Q: What does rigid-ion Morse (force field) give for ordered Ge0.5Si0.5O2 (P21) (-3.6% (100) biaxial strain)?
A: The average of the two in-plane principal stresses (tension taken as positive) is -0.323 GPa.